[PET-OMAD-S (machine-learned potential)] trigonal Sc2In3Ga3N8 (scandium indium gallium nitride) (space group P3m1, #156): G_H = 59.61 GPa, VRH-averaged elastic modulus E = 157.6 GPa, C11 = 231.9 GPa, C12 = 109.4 GPa, C13 = 100.0 GPa, C33 = 247.8 GPa